ωB97X-D3(BJ) predicts that gaseous MoO2Cl2(OH2)⁺ (doublet, cation of: aquadichlorodioxomolybdenum) has a Hirshfeld ρ_s per terminal O at the central Mo of 0, a least positive Hirshfeld spin population of any chlorine atom of 0.49, a maximum Hirshfeld spin population ρ_s(Cl) of 0.51 and a Hirshfeld spin population on the aqua ligand of 0.0.